## Hf2TaC in P-1
r2SCAN results
net magnetic moment: 0.00 μB/atom

## orthorhombic trivanadium tetrasulfide in No. 58
r2SCAN results
net magnetic moment: 0.00 μB/atom

## MgGeBi2 in P2/m
r²SCAN+rVV10 results
net magnetic moment: 0.00 μB/atom

## tetragonal W₄Si₃ in No. 99
r2SCAN results
net magnetic moment: 0.00 μB/atom

## NaAl(CO3)2 in R-3
HSE06 results
net magnetic moment: 0.00 μB/atom

## tetragonal TaMoO₄ in No. 109
r2SCAN results
net magnetic moment: 0.00 μB/atom

## monoclinic In₂SiTe₅ in No. 9
r²SCAN+rVV10 results
net magnetic moment: 0.00 μB/atom

## rhombohedral Sc₄Fe₂NiBe in No. 166
PBEsol results
net magnetic moment: 0.22 μB/atom

## triclinic Na₁₅Co₇O(CO₃)₁₄ in No. 2
r²SCAN+U results
remark: the magnetic order is undecided
net magnetic moment: 0.01 μB/atom

## monoclinic Sc₂GaTiO₅ in No. 8
r²SCAN+U results
net magnetic moment: 0.00 μB/atom

## orthorhombic HfMnNiZn₂Ge₄ in No. 25
r2SCAN results
remark: the magnetic order is undecided
net magnetic moment: 0.35 μB/atom

## orthorhombic LaPtC₂ in No. 38
r2SCAN results
net magnetic moment: 0.00 μB/atom